B3LYP-D4/C-PCM predicts that the first transition state in the aqueous cleavage of the Si-N bond of Si(OH)3-N(SiH3)2 (a cluster model of silicon nitride) by H3PO4 with H3O⁺ (3 further explicit waters, etchant at 1 mol/L, its parts already together, associative path; at this point: Si-O forms) has a Si–N_LG distance (LG: leaving group) of 1.872 Å, a magnitude of the imaginary wavenumber of 48 1/cm, a length of the forming Si–O bond of 2.484 Å and an angle θ between the incipient bond and the bond to the leaving group (LG) of 171 °.
PBE0-D3(BJ)//ωB97X-D3(BJ) gives the process InOBr(g) + e⁻ → InO(g) + Br⁺(g) + 2e⁻ (remark: not checked against measurements) a thermodynamic threshold (T = 0 K) of 14.43 eV.
optB88-vdW//r2SCAN+rVV10 gives the reaction O-H* + Ru(acac)2(CO)2 → O-Ru(acac)(CO)2* + Hacac (Ru(acac)2(CO)2 = bis(acetylacetonato)dicarbonylruthenium) at a full inhibitor layer of (dimethylamino)trimethylsilane (bound by SiMe3(NMe2) + H* → SiC3H9* + C2H7N; 2.8 per nm²), less one molecule per cell, on amorphous SiO₂ with 4.1 OH/nm² (1.45 nm² cell) (remark: not checked against measurements; one patch of a glass that a learned potential made; the slab has a lower form; the top may be a constrained point on the way into the layer) a saddle-point energy relative to the isolated reactants of 0.51 eV and a ΔETS, inhibited minus uninhibited surface, each at its best site of 1.03 eV.
DFT (PBEsol) gives orthorhombic Pca2₁ HfO₂ (clamped to the polar phase's (001) plane at 0% biaxial strain, in its own lowest orientation) (remark: not checked against measurements) an energy referenced to the polar Pca21 film of 0.0 meV per formula unit.
HISS gives absorbed moisture (a single H2O, molecular or as two -OH groups) in amorphous indium-gallium-zinc oxide with a metal atom ratio of 5:1:6 (at a site beside a void where it rests at charge 0 as two hydroxyls, with O bonded to Zn at 2.01 Å, Zn at 2.18 Å, In at 2.21 Å, and O bonded to Ga at 2.04 Å, In at 2.35 Å, Zn at 2.38 Å, Fermi level at the conduction band minimum, against water vapour) (remark: a learned potential made the glass; not checked against measurements, and a related check on crystals missed; without dispersion; one site in one model; includes a lasting rearrangement of the glass) an E_f (q = 0) of -0.86 eV.
scalar-relativistic r2SCAN gives the isolated neutral O–Sn diatomic system (lowest electronic state found) an energy of the HOMO with the atoms 0.5 Å apart of -2.43 eV, an energy of the HOMO with the atoms 0.6 Å apart of -2.38 eV, an energy of the HOMO with the atoms 0.7 Å apart of -2.89 eV, an energy of the HOMO with the atoms 0.8 Å apart of -3.15 eV, an energy of the HOMO with the atoms 0.9 Å apart of -3.27 eV and an energy of the HOMO with the atoms 1 Å apart of -3.00 eV.
HSE06-D3(BJ)//r2SCAN+rVV10 predicts that the reaction PH3(g) → PH2* + H* (dissociative adsorption) at the two atoms of one dimer (bare Ge and bare Ge) on clean Ge(001)-2×1, strained by +1.5% in its plane (2.64 nm² cell) (remark: not checked against measurements) has an adsorption energy before reaction (negative if bound) of -1.12 eV and a ΔE_rxn from the separated reactants to the product of -1.61 eV.
HSE06 on r2SCAN geometries predicts that the (110) APB in AlN (F4̄3m) (after sliding sideways from the ideal structure, repeated every 30 Å) (remark: not checked against measurements) has a calculated decrease in band gap of 3.353 eV, a valence band edge shift with respect to the perfect crystal of 2.804 eV, a conduction band minimum relative to that of the pristine bulk of -0.549 eV and a calculated band gap of the perfect crystal of 4.544 eV.